First-principles data

Calculations on As1 Co1 Li1 (P4/nmm) with r2SCAN yield a net magnetic moment μ of 0.00 μ_B/atom. Calculations on Bi2 Ir1 O7 (C2/c) with r²SCAN+rVV10 yield a net magnetic moment μ of 0.00 μ_B/atom.